Calculated properties

1. 4H-SiC, As–Cl complex (As_Si–Cl_C), 4H polytype, charge +1, spin 1/2, on the hexagonal site of C and the hexagonal site of Si, about Cs symmetry, nucleus: C with 4 Si at 1.83 to 1.90 Å, 1.83 Å from the atom with the most spin: PBEsol on HSE06 geometries isotropic ¹³C hyperfine coupling a 25.2 MHz, axial ¹³C hyperfine coupling b (A∥ = a + 2b) 1.18 MHz, net spin on the atom (in its Voronoi cell) 0.026 electrons
2. diamond (C), Be–N complex (Be_C–N_C), charge 0, spin 1/2, about Cs symmetry, nucleus: C with 4 C at 1.49 to 1.55 Å, 1.49 Å from the atom with the most spin: PBEsol on HSE06 geometries isotropic ¹³C hyperfine coupling a -7.04 MHz, axial ¹³C hyperfine coupling b (A∥ = a + 2b) 1.79 MHz, net spin on the atom (in its Voronoi cell) 0.008 electrons